Calculated properties

Crystal  Space group  System  Method  Result
In₂GeSiO₇  Cm, #8  under biaxial strain of +2.4% in the (010) plane, other dimensions fixed  SevenNet-l3i5 (machine-learned potential)  energy relative to the unstrained cell 13.70 meV/atom; mean in-plane stress, positive in tension 6.793 GPa
orthorhombic silicon(IV) sulfide  Ibam, #72  -  HSE06@PBE  computed smallest direct gap 4.119 eV
CrTaS4  Cmmm  +1.5% uniaxial strain along [010]  PBEsol  net magnetic moment 0.4 μB per atom
TiVC  P3m1, #156  -  PBEsol  formation energy -0.6 eV per atom